BaMoS4 (I41/a), +2.4% biaxial strain in the (001) plane by HSE03 => calculated band gap E_g 1.71 eV
In5As3S3 (Pmm2), (010) biaxial strain, ε = +2.4% by HSE06 => calculated band gap E_g 1.02 eV
Ga5Sb3N7As (P3m1) by HSE06 => calculated band gap E_g 0.00 eV
Ca2AgAuAs2 (P-6m2) by HSE06 => calculated band gap E_g 0.00 eV
HfAu2 (I4/mmm), at p = 3 GPa by WC => calculated band gap E_g 0.00 eV
CuSnBi (R-3m), at p = 1.5 GPa by HISS => calculated band gap E_g 0.00 eV
Ag3InSb2 (Cmcm) by HSE06 => calculated band gap E_g 0.00 eV
ordered Hf0.5Ti2.5Sn2 (P4/m) by HSEsol => calculated band gap E_g 0.00 eV